First-principles data

According to DFT (PBEsol), a substitutional Sr impurity at the K site in phase III nitrate of potash (on 1 of 7 sublattice sites) (remark: doubtful: it includes the strain energy of another functional's geometry) has an energy of substitution of -1.1 eV.

According to DFT (PBE), a substitutional As impurity at the Se site (site 2 of 4) in Ga4FeAgSe8 in P1 (on 1 of 16 sublattice sites) has an energy of substitution of 1.0 eV.

At the PET-OMat-S+D3(BJ) (machine-learned potential) level, Si substituting for Sb (3-fold site) in Sb2SSeTe in R3m (1 in 14) shows an energy of substitution of 0.0 eV.

At the PET-OMAD-S (machine-learned potential) level, a substitutional Ti impurity at the Nb site in NbTaVC3 in P3m1 (on 1 of 4 sublattice sites) shows an energy of substitution of -0.9 eV.

According to PBE+D3(BJ), a substitutional S impurity at the N site (next to 1 Ge and 2 Si) in ordered Ge0.5Si2.5N4 in I-4 (on 1 of 16 sublattice sites) (remark: doubtful: it includes the strain energy of another functional's geometry) has an energy of substitution of 4.3 eV.

At the PET-MAD-S 1.6+D3(BJ) (machine-learned potential) level, a substitutional Pb impurity at the In site (next to 4 Sb) in Ga3In3P2Sb4 in P2 (on 1 of 6 sublattice sites) shows an energy of substitution of 1.0 eV.

According to PBE+D3, Ge substituting for B in AlBAs2 in R3m (1 in 7) has an energy of substitution of -0.5 eV.

According to PET-MAD-S 1.6 (machine-learned potential), a substitutional Ge impurity at the In site (site 2 of 4) in GaIn4ScN6 in P3m1 (on 1 of 12 sublattice sites) has an energy of substitution of -0.8 eV.